{"formula": "trigonal ordered Mg₀.₂₅Cd₀.₂₅Zn₀.₅O", "sg": "P3m1", "xc": "GGA-PBE", "conduction-band effective mass [m_0]": 0.15}
{"formula": "rhombohedral Al₄C₃", "case": "(0001)-plane biaxial strain: +3%", "xc": "PET-MAD-S 1.6+D3(BJ) (machine-learned potential)", "lowest zone-centre optic mode frequency (negative when imaginary) [cm⁻¹]": 175.0}
{"formula": "Cr3Se4", "case": "sheet", "xc": "GGA-PBEsol", "density of states N(E) averaged over approximately EF ± 0.2 eV [states/eV per atom]": 0.456, "spin polarization near the Fermi level [%]": 93.03, "max. atomic spin moment ms [Bohr magnetons]": 3.285}
{"formula": "rhombohedral AsBiSe₂Te", "sg": "R3m", "xc": "r²SCAN+rVV10", "calculated band-gap energy [eV]": 0.52}
{"formula": "orthorhombic Ta-Ti compound Ta₃Ti", "sg": "Cmmm", "xc": "GGA-PBE", "density of states N(E) averaged over approximately EF ± 0.2 eV [states/eV per atom]": 1.668, "Fermi-surface average of vF [10⁵ m/s]": 3.324}
{"formula": "cubic perovskite BaMoO₃", "sg": "Pm-3m", "xc": "GGA-PBEsol", "lattice parameter along the a axis [Å]": 4.011, "D_calc [g/cm3]": 7.237, "mean nearest-neighbour (NN) spacing [Å]": 2.172, "experiment": "a = 4.04 Å (perovskite type), density 7.079 g/cm³ (perovskite type, X-ray cell volume)"}
{"formula": "cubic O₄SiTi", "sg": "F-43m", "xc": "r²SCAN", "highest phonon frequency at q = 0 for the cell used in the calculation [cm⁻¹]": 1161}
{"formula": "orthorhombic zirconium nickel silicide (ZrNiSi₂)", "sg": "Pmm2", "xc": "PET-OMat-S (machine-learned potential)", "lowest zone-centre optic mode frequency (negative when imaginary) [cm⁻¹]": -49.66}